Simulation summary

Ag2 Au4 Cu1 Ni1 Sn4 [C2/m, monoclinic] was studied in PET-OMat-S (machine-learned potential), where its bulk modulus equals 75 GPa. TaZr3Si4 [Pm] was studied in MACE-MPA-0 (machine-learned potential), where its bulk modulus equals 161 GPa. Within PET-MAD-S 1.6 (machine-learned potential), Br1 Cl1 Li2 [P4/mmm, tetragonal] is found to have a bulk modulus of 32 GPa. LuYPCl [R3m] was studied in PET-OMAD-S (machine-learned potential) (remark: doubtful: it relaxed to a cell whose proportions differ from the given one's by over 8%), where its bulk modulus equals 47 GPa. Within PET-OMat-S (machine-learned potential), ferroelectric lithium tantalate [R3c, rhombohedral] is found to have a bulk modulus of 123 GPa. In experiments on LiTaO3 (R3c), the bulk modulus is 125.9 GPa (single crystal, 298 K, constant E, Reuss value from measured single-crystal elastic constants). As3 Ga1 In5 P3 [Pm, monoclinic] was studied in MACE-MPA-0+D3(BJ) (machine-learned potential), where its bulk modulus equals 66 GPa. In2 Se1 Te1 [P3m1, trigonal] was studied in PET-MAD-S 1.6+D3(BJ) (machine-learned potential), where its bulk modulus equals 27 GPa. Within PET-OMat-S (machine-learned potential), ScInGaAl2N5 [Cm] is found to have a bulk modulus of 154 GPa. Cd4SeS3 [P-43m] was studied in PBE+D4, where its bulk modulus equals 55 GPa. Cd1 Mg1 O6 Sn2 [R3, rhombohedral] was studied in SevenNet-0 (machine-learned potential), where its bulk modulus equals 138 GPa. Within DFT-PBE, Al2 In1 O6 Y1 [R3, rhombohedral] is found to have a bulk modulus of 175 GPa. S5 Se3 Sn4 [Pm, monoclinic] was studied in MACE-MPA-0+D3(BJ) (machine-learned potential), where its bulk modulus equals 35 GPa. Cs1 Er1 Se4 [P4/nbm, tetragonal] was studied in MACE-MPA-0 (machine-learned potential) (remark: not the ground state), where its bulk modulus equals 38 GPa. Within r2SCAN+D3(BJ), Cl5 I1 Mg3 [P31m, trigonal] is found to have a bulk modulus of 20 GPa. Hf1 N3 Nb1 Ti1 [Imm2, orthorhombic] was studied in PET-OMat-S (machine-learned potential), where its bulk modulus equals 267 GPa. Al1 In1 N4 Sc2 [R-3m, rhombohedral] was studied in PET-OMat-S (machine-learned potential), where its bulk modulus equals 195 GPa. Within SevenNet-l3i5 (machine-learned potential), Al1 In1 O3 [R-3c, rhombohedral] is found to have a bulk modulus of 171 GPa. Cd3 Hg1 Te5 Zn1 [R3m, rhombohedral] was studied in PET-OMAD-S (machine-learned potential), where its bulk modulus equals 42 GPa. Within MACE-MPA-0 (machine-learned potential), As5 In6 Sb1 [P31m, trigonal] is found to have a bulk modulus of 49 GPa. Al2 As3 Ga3 P2 [Cm, monoclinic] was studied in GFN1-xTB (tight binding), where its bulk modulus equals 64 GPa. Within MACE-MPA-0 (machine-learned potential), Ba3B6SnGeO16 [P1] is found to have a bulk modulus of 66 GPa.